Calculated properties

## AuAlTe2 (Ibam), hydrogen interstitial
r2SCAN+rVV10 with HSE06 band edges results
unpaired electrons (charge +1): 0.00
unpaired electrons (charge 0): 1

## zircon-type scandium orthophosphate (I41/amd), carbon atom occupying an oxygen lattice site
r2SCAN with HSE06 band edges results
remark: further charges may be stable
unpaired electrons (charge +4): 0.00
unpaired electrons (charge +2): 0.00
unpaired electrons (charge +1): 1
unpaired electrons (charge 0): 2
unpaired electrons (charge -1): 1
unpaired electrons (charge -2): 0.00

## lithium hexatitanate (C2/m), lithium antisite on the titanium site, 4i Wyckoff site with reduced coordinates (0.23, 0, 0.77)
r2SCAN with HSE06 band edges results
unpaired electrons (charge +3): 2
unpaired electrons (charge +1): 0.00
unpaired electrons (charge 0): 1
unpaired electrons (charge -1): 0.00
unpaired electrons (charge -3): 0.00

## chalcopyrite silver gallium telluride, manganese atom occupying a gallium lattice site
r2SCAN+rVV10 with HSE06 band edges results
remark: further charges may be stable
unpaired electrons (charge 0): 4
unpaired electrons (charge -1): 5

## CdInAsS (R3m), cadmium vacancy
r2SCAN+rVV10 with HSE06 band edges results
remark: further charges may be stable
unpaired electrons (charge -1): 1
unpaired electrons (charge -2): 0.00

## silver tetrafluoroaurate (I4/mcm), fluorine interstitial
r2SCAN with HSE06 band edges results
unpaired electrons (charge 0): 1
unpaired electrons (charge -1): 0.00

## Aurivillius-phase Bi2W2O9 (Pbcn), oxygen interstitial
r2SCAN with HSE06 band edges results
remark: further charges may be stable
unpaired electrons (charge +4): 0.00
unpaired electrons (charge +3): 1
unpaired electrons (charge +2): 0.00
unpaired electrons (charge +1): 1
unpaired electrons (charge 0): 0.00
unpaired electrons (charge -2): 0.00

## BiMgVO5 (P21/c), silicon atom occupying a vanadium lattice site
r2SCAN with HSE06 band edges results
remark: further charges may be stable
unpaired electrons (charge 0): 1
unpaired electrons (charge -1): 0.00

## Ca2Al2Sn2O9 (Pbcn), Mg on Al's site
r2SCAN with HSE06 band edges results
unpaired electrons (charge +2): 1
unpaired electrons (charge +1): 0.00
unpaired electrons (charge 0): 1
unpaired electrons (charge -1): 0.00

## Sr3O(CO4) (I4/mcm), yttrium atom occupying a strontium lattice site, Wyck. 8h, x/a = 0.18, y/b = 0.68, z/c = 0
r2SCAN with HSE06 band edges results
unpaired electrons (charge +1): 0.00
unpaired electrons (charge 0): 1
unpaired electrons (charge -1): 0.00

## GaAlP2 (P-4m2), P on Ga's site
r2SCAN with HSE06 band edges results
unpaired electrons (charge +2): 0.00
unpaired electrons (charge +1): 1
unpaired electrons (charge 0): 0.00
unpaired electrons (charge -1): 1

## BaSrMgSi2O7 (P21), P on Si's site, site 2a at 0.44 0.47 0.6
r2SCAN with HSE06 band edges results
unpaired electrons (charge +1): 0.00
unpaired electrons (charge 0): 1
unpaired electrons (charge -1): 0.00

## wurtzite AlN (P63mc), H on N's site
r2SCAN with HSE06 band edges results
unpaired electrons (charge +2): 0.00
unpaired electrons (charge 0): 0.00
unpaired electrons (charge -1): 1
unpaired electrons (charge -2): 0.00

## BaBiSbO6 (P-31c), oxygen vacancy
r2SCAN with HSE06 band edges results
remark: further charges may be stable
unpaired electrons (charge +2): 0.00
unpaired electrons (charge +1): 1
unpaired electrons (charge 0): 0.00

## Zn4P6N12S (I-43m), nitrogen antisite on the zinc site
r2SCAN with HSE06 band edges results
unpaired electrons (charge +2): 1
unpaired electrons (charge +1): 0.00
unpaired electrons (charge 0): 1
unpaired electrons (charge -2): 1
unpaired electrons (charge -3): 0.00

## Zr2Pt2GaSb (I-42d), zirconium vacancy
r2SCAN with HSE06 band edges results
unpaired electrons (charge 0): 2
unpaired electrons (charge -3): 1
unpaired electrons (charge -4): 0.00

## HfZrO4 (P21), Hf vacancy
r2SCAN with HSE06 band edges results
remark: further charges may be stable
unpaired electrons (charge -4): 0.00

## Na3Ag3W2O6F6 (R-3), sulfur atom occupying a fluorine lattice site
r2SCAN with HSE06 band edges results
remark: further charges may be stable
unpaired electrons (charge 0): 1
unpaired electrons (charge -1): 0.00

## leiteite zinc metaarsenite, germanium atom occupying an arsenic lattice site, 4e (0.01, 0.73, 0.09)
r2SCAN+rVV10 with HSE06 band edges results
unpaired electrons (charge +1): 0.00
unpaired electrons (charge 0): 1
unpaired electrons (charge -1): 0.00

## Sr2Al6O11 (Pnnm), lanthanum atom occupying a strontium lattice site, 4g site at (0.38, 0.64, 0)
r2SCAN with HSE06 band edges results
remark: further charges may be stable
unpaired electrons (charge +1): 0.00
unpaired electrons (charge 0): 1

## BaDy2PdO5 (P4/mbm), nitrogen atom occupying an oxygen lattice site, 8k position, fractional coordinates 0.36, 0.86, 0.26
r2SCAN with HSE06 band edges results
unpaired electrons (charge +1): 2
unpaired electrons (charge 0): 1
unpaired electrons (charge -1): 0.00

## half-Heusler TbPtSb, nitrogen atom occupying an antimony lattice site
r2SCAN with HSE06 band edges results
unpaired electrons (charge 0): 0.00
unpaired electrons (charge -1): 1

## CuHg2GaS4 (I-4), Cu on Hg's site, site 2b at 0 0 0.5
r2SCAN with HSE06 band edges results
unpaired electrons (charge 0): 1
unpaired electrons (charge -1): 0.00

## cubic yttria (Ia-3), hydrogen atom occupying an oxygen lattice site
r2SCAN with HSE06 band edges results
unpaired electrons (charge +1): 0.00
unpaired electrons (charge 0): 1
unpaired electrons (charge -1): 0.00